| Crystal | Case | Functional | Remark | Segregation energy from a substitutional site in bulk Ru (negative if bound) [eV] |
|---|---|---|---|---|
| F at the (10-12)[1-210] symmetric tilt grain boundary in hcp Ru | substituting on the most compressed Ru site, one solute atom per 0.69 nm² | r2SCAN | this method missed its lab check | -1.14 |